| crystal | symmetry | case | theory | remark | result |
|---|---|---|---|---|---|
| diamond cubic Si | Fd-3m | Au on Si's site next to interstitial H, charge -1, spin 1/2, about C1 symmetry | HSE | - | total spin-up minus spin-down population of the Au atoms 0.16 electrons; total spin-up minus spin-down population of the H atoms 0.02 electrons; total spin-up minus spin-down population of the Si atoms 0.82 electrons |
| cluster of 4 Bi atoms on Mo(110) | - | lowest heaped or upright form | r²SCAN+rVV10 | - | smallest Bi-Bi separation within the cluster 2.76 Å; minimum distance to surface Mo atoms 2.74 Å; Q_Bader of the cluster -0.43 e; net spin magnetization of the cluster by Hirshfeld partitioning 0.1 μ_B; cluster–substrate binding energy excluding the relaxation of the detached cluster (positive = bound) 5.84 eV |
| a-Al2O3 with an OH site density of 7.2 sites/nm² | - | reaction WF6 → WF5* + F* at a full inhibitor layer of bis(dimethylamino)dimethylsilane (bound by SiMe2(NMe2)2 + H* → SiC4H12N* + C2H7N; 1.8 per nm²), 1.11 nm² cell | HSE06-D3(BJ)//r²SCAN+rVV10 | not checked against measurements; a product has no bond to the surface, and might desorb; a surface atom is drawn up, over an unknown barrier; one patch of a glass that a learned potential made; other bonds change too; the slab has a lower form | ΔE, separated reactants → adsorbed products -2.36 eV |
| monolayer MoS2 capped with amorphous HfO2 | - | Hf atom (bonded to 6 O at 2.05 to 2.23 Å; 2.4 Å from the defect's centre; 5.5 Å into the amorphous HfO2 from the interface) at an O vacancy (charge +2; 6.1 Å into the amorphous HfO2 from the interface) in a stack | r²SCAN ΔSCF on HSE06+D3(BJ) geometries | atoms' shifts narrowly missed their lab check; one small model of the interface; includes a wider rearrangement of the stack; the frozen core made Hf's shifts 21% too large in test molecules | EB − ⟨EB⟩ for Hf 4f (average taken inside the amorphous HfO2 without the defect) 0.92 eV |
| InGaZnO4 | P2/m | Au on Ga's site, with its cations ordered, net spin 0 μB at charge 0 and 1 μB at charge -1 | DD-r²SCAN | - | (0/1-) CTL above the VBM 2.94 eV; (0/1-) CTL below the CBM 1.14 eV |
| HfSi | Pnma | (110) surface, outer planes as cut: Hf/Si/Si/Hf at depths of 0.0/0.4/0.7/1.2 Å, axes: 6.9 × 3.8 × 5.2 Å | r²SCAN+rVV10//rev-vdW-DF2 | not checked against measurements | E_vac − EF 3.83 eV |
| Ir(111) (clean surface) | - | surface Ir atom (bonded to 9 Ir, and to C of the adsorbate; 0.1 Å above the adsorbate-free surface's top heavy atom; one of 2 alike) beside intact adsorbed CF2, coverage 0.98 per nm² | r²SCAN ΔSCF on r²SCAN+rVV10 geometries | its lab check passed, but had no case like this | Ir 4f7/2 XPS peak position on a Fermi-referenced binding-energy scale calibrated with one measured line 60.50 eV; ΔEB(Ir 4f7/2) relative to the substrate line -0.30 eV; initial-state contribution to the substrate-referenced iridium 4f7/2 binding-energy shift -0.43 eV; Ir 4f7/2 final-state shift vs. the substrate line 0.13 eV |
| F-decorated asymmetric Σ75 (3 -4 0)/(2 -11 10) GB (52.2°) in fcc Cu | - | lowest arrangement found, 2.09 solute atoms per nm² | RPBE | not checked against measurements | mean segregation energy per solute atom from the most favorable site in bulk Cu, negative if bound -1.13 eV |
| a-InZnO (In:Zn = 1:3) | - | O atom (bonded to 1 In and 3 Zn; 3.31 Å from the defect) at an O vacancy holding two H (charge +2; as one H on metal and a hydroxyl; the missing O was bonded to 3 In and 1 Zn; nearest metals Zn at 2.1 Å, In at 2.1 Å, In at 2.2 Å, In at 2.7 Å and Zn at 2.8 Å) | r²SCAN | not checked against measurements; a learned potential made the glass; without the cell's charged background, about 0.2 eV higher per unit of positive charge; with the core hole its sign may differ | O 1s BE shift (initial state only) vs. mean O BE of the defect-free film 0.38 eV; O 1s binding energy shift in the initial-state approximation, relative to the same atom without the defect 0.31 eV |
| Ge-Si bond rupture by the HF2⁻ anion in aqueous media for the native-oxide-capped SiGe cluster model Ge(OSiH3)3-SiH3 | - | 3 further explicit waters, etchant at 1 mol/L, associative path | LC-ωPBE-D3(BJ)/SMD//B3LYP-D4 | this method missed its lab check; the change with temperature is unreliable; B3LYP-D4 and ωB97M-V disagree, so the saddle may be misplaced; ωB97M-V's barriers for Ge and SiGe are far above those from measured etch rates | decadic logarithm of the Eyring–Polanyi rate per bond in s⁻¹ at 80 °C with etchant at 1 mol dm⁻³ -16.3 |
| 180° DW on (100) in o-HfO2 (Pca21) | - | with the tetragonal pattern kept and the polar layers in register, strained across the polar axis by 0% along a and +1.5% along b | HSE06 on r²SCAN+rVV10 geometries | not checked against measurements | computed bandgap (of a single domain, on the supercell's k-mesh) 6.08 eV; computed bandgap (with the walls, on the supercell's k-mesh) 5.94 eV; E_VBM − E_VBM(single domain) 0.05 eV; Ec − Ec(single domain) -0.10 eV |
| ZrO2:(Y,Nb) in the polar Pca2₁ phase, on 6.25% and 6.25% of cation sites respectively | - | stress-free, one quasi-random Zr28Y2Nb2O64 cell, uniform polarization reversal through the tetragonal structure | GGA-PBEsol | the same calculation in r2SCAN+rVV10 missed its lab check; probably an upper bound; real films switch at far lower fields | intrinsic coercive field from the maximum slope of the switching path, forward 8.9 MV/cm; intrinsic coercive field from the maximum slope of the switching path, backward 9.0 MV/cm |